Simulation summary

Sr2NbTiO6 (P4/mmm, No. 123) (+1.5% isotropic strain within the (110) plane) was studied in rev-vdW-DF2 (remark: doubtful: the k-mesh, or the interpolation on it, may be too coarse), where its electronic DOS in a window of about ±0.2 eV centered on the Fermi energy equals 0.194 states/eV per atom.
Hf4N3 (I4/mmm, No. 139) (+1% isotropic strain within the (001) plane) was studied in vdW-DF-cx, where its electronic DOS in a window of about ±0.2 eV centered on the Fermi energy equals 0.466 states/eV per atom.
AuIn2Sb2 (P-3m1) was studied in PBE (remark: doubtful), where its electronic DOS in a window of about ±0.2 eV centered on the Fermi energy equals 0.501 states/eV per atom.
Cr4MoN5 (P-6m2, No. 187) was studied in revPBE, where its electronic DOS in a window of about ±0.2 eV centered on the Fermi energy equals 0.739 states/eV per atom.
Within PBE, PbHg3SeTe3 (P4/mmm, No. 123) (remark: doubtful) is found to have an electronic DOS in a window of about ±0.2 eV centered on the Fermi energy of 0.458 states/eV per atom.
Pt2GeSi (Pmma) (+2% biaxial strain in the (001) plane, other dimensions held) was studied in PBEsol, where its electronic DOS in a window of about ±0.2 eV centered on the Fermi energy equals 0.184 states/eV per atom and its half-trace of the in-plane stress tensor (compression negative) equals 6.501 GPa.
Within WC, dicalcium germanide (Ca2Ge) (P6_3/mmc, No. 194) (under an applied pressure of 2 GPa) is found to have an electronic DOS in a window of about ±0.2 eV centered on the Fermi energy of 0.085 states/eV per atom.
Within revPBE, Pb2TiTaO6 (I4/m, No. 87) is found to have an electronic DOS in a window of about ±0.2 eV centered on the Fermi energy of 0.296 states/eV per atom.
Within LDA, hcp nickel is found to have an electronic DOS in a window of about ±0.2 eV centered on the Fermi energy of 1.972 states/eV per atom, a spin polarization ratio near the Fermi energy of -82.27 % and a highest spin magnetic moment among all atomic sites of 0.665 Bohr magnetons. Experimentally, Ni (fcc, Fm-3m) has an ordered moment of 0.6 μB (for Ni, 0 K, neutron diffraction).
Sn2SbNbO6 (Pmm2) was studied in PBE, where its electronic DOS in a window of about ±0.2 eV centered on the Fermi energy equals 0.235 states/eV per atom.
Within r2SCAN, Tl4C3 (R-3m) is found to have an electronic DOS in a window of about ±0.2 eV centered on the Fermi energy of 0.160 states/eV per atom.
Ru7Co (Amm2, No. 38) was studied in LDA, where its electronic DOS in a window of about ±0.2 eV centered on the Fermi energy equals 0.943 states/eV per atom.